Calculated properties

| compound | space group | method | result | experimental value |
|---|---|---|---|---|
| La$_{4}$N$_{3}$H | R$\bar{3}$m, No. 166 | r2SCAN meta-GGA | density 6.70 g/cm³; energy above competing phases 22 meV/atom; cohesive energy 5.35 eV/atom; states at Fermi level 0.47 per eV per atom | - |
| scheelite-type BaMoO4 | I41/a | r²SCAN+U | density 4.91 g/cm³; energy above competing phases -113 meV/atom | density 4.975 g/cm³ (298 K) |
| MnMoNb$_{4}$ | P4/mmm, No. 123 | r2SCAN meta-GGA | density 8.84 g/cm³; energy above competing phases 48 meV/atom; cohesive energy 5.78 eV/atom; states at Fermi level 0.59 per eV per atom | - |
| LiCr(PO4)F | P-1 | r²SCAN+rVV10 | density 3.45 g/cm³; energy above competing phases -16 meV/atom; cohesive energy 5.32 eV/atom | - |
| MgAg3Sn | Cmcm | r2SCAN meta-GGA | density 8.10 g/cm³; energy above competing phases 83 meV/atom; cohesive energy 2.73 eV/atom; states at Fermi level 0.28 per eV per atom | - |
| Sm2InGe2 | P4/mbm | r²SCAN+rVV10 | density 7.94 g/cm³; energy above competing phases -18 meV/atom; states at Fermi level 0.41 per eV per atom | - |
| Co$_{2}$LaB$_{2}$ | I4/mmm, No. 139 | r2SCAN meta-GGA | density 7.02 g/cm³; energy above competing phases -55 meV/atom; cohesive energy 5.57 eV/atom; states at Fermi level 0.40 per eV per atom | - |
| Fe3B2 | P4/mbm | r2SCAN meta-GGA | density 7.11 g/cm³; energy above competing phases -2 meV/atom; cohesive energy 5.53 eV/atom; states at Fermi level 0.43 per eV per atom | - |
| Ir$_{5}$VTi$_{6}$ | Cmmm, No. 65 | r2SCAN meta-GGA | density 12.20 g/cm³; energy above competing phases 13 meV/atom; cohesive energy 6.56 eV/atom; states at Fermi level 0.45 per eV per atom | - |
| Ta$_{2}$HfTe$_{6}$ | C2/m, No. 12 | optB86b-vdW | density 8.76 g/cm³; energy above competing phases 41 meV/atom; states at Fermi level 0.62 per eV per atom | - |
| Mg$_{2}$Ca$_{6}$N | Fm$\bar{3}$m, No. 225 | r2SCAN meta-GGA | density 1.83 g/cm³; energy above competing phases -15 meV/atom; cohesive energy 2.66 eV/atom; states at Fermi level 0.62 per eV per atom | - |
| NiAs2O4 | P42/mbc | r²SCAN+U | density 4.70 g/cm³; energy above competing phases -39 meV/atom | - |
| ScLa$_{3}$O$_{6}$ | R$\bar{3}$, No. 148 | r²SCAN+rVV10 | density 5.66 g/cm³; energy above competing phases 61 meV/atom; cohesive energy 7.14 eV/atom | - |
| tetradymite-type Sb2Te2Se | R-3m | r²SCAN+D4 | density 6.13 g/cm³; energy above competing phases -12 meV/atom | - |
| Mg2CdSe3 | Cc | r2SCAN meta-GGA | density 4.07 g/cm³; energy above competing phases 4 meV/atom; cohesive energy 3.24 eV/atom | - |
| SrRuO4 | I41/a | r2SCAN meta-GGA | density 4.79 g/cm³; energy above competing phases -1 meV/atom; cohesive energy 5.04 eV/atom | - |
| SrGeSe$_{2}$ | P2$_{1}$/c, No. 14 | r²SCAN+rVV10 | density 4.81 g/cm³; energy above competing phases 48 meV/atom; cohesive energy 4.14 eV/atom | - |
| Cd$_{5}$Li$_{2}$O$_{5}$ | P3m1, No. 156 | r2SCAN meta-GGA | density 7.03 g/cm³; energy above competing phases 29 meV/atom; cohesive energy 3.20 eV/atom; states at Fermi level 0.04 per eV per atom | - |
| rhombohedral antimony telluride | - | rev-vdW-DF2 | density 6.35 g/cm³; energy above competing phases -31 meV/atom; states at Fermi level 0.00 per eV per atom | density 6.44 g/cm³ (tetradymite) |
| AgPdMg$_{2}$ | P4/mmm, No. 123 | r2SCAN meta-GGA | density 6.46 g/cm³; energy above competing phases 0 meV/atom; cohesive energy 3.06 eV/atom; states at Fermi level 0.32 per eV per atom | - |
| CoFeB$_{2}$ | Pmc2$_{1}$, No. 26 | r2SCAN meta-GGA | density 7.27 g/cm³; energy above competing phases 41 meV/atom; states at Fermi level 0.32 per eV per atom | - |
| Sc$_{7}$P$_{3}$ | P6$_{3}$mc, No. 186 | r²SCAN+rVV10 | density 3.45 g/cm³; energy above competing phases 7 meV/atom; cohesive energy 5.09 eV/atom; states at Fermi level 0.55 per eV per atom | - |
| SnVTiC | P$\bar{3}$m1, No. 164 | r2SCAN meta-GGA | density 6.73 g/cm³; energy above competing phases 22 meV/atom; cohesive energy 5.65 eV/atom; states at Fermi level 0.46 per eV per atom | - |
| In$_{2}$Li$_{7}$ | P$\bar{3}$m1, No. 164 | r2SCAN meta-GGA | density 2.79 g/cm³; energy above competing phases 8 meV/atom; cohesive energy 2.02 eV/atom; states at Fermi level 0.45 per eV per atom | - |